According to r2SCAN+rVV10, a Zr atom (in C7H12NOZr; bonded to O, N and 5 C, and to 2 O of the surface) of the adsorbed product of the step O-Zr(C5H5)(NMe2)2* + H2O → O-Zr(C5H5)(NMe2)(OH)* + HNMe2 (earlier: ZrCp(NMe2)3 binds at O-H and loses NMe2 as HNMe2) on hydroxylated m-HfO2(-111) slab with 2.3 singly coordinated and 2.3 bridge-bonded OH groups per nm² of surface (adsorbate coverage of 0.76 per nm²) (remark: the product may have lower forms) has a bond distance R(Zr–O) of 2.13 Å, a bond distance R(Zr–N) of 2.21 Å, a distance from Zr to its nearest bonded C neighbour of 2.56 Å, a longest Zr–C bond length of 2.59 Å, a shortest Zr–O bond length to the surface of 1.94 Å and a distance from Zr to the farthest surface O atom bonded to it of 2.20 Å.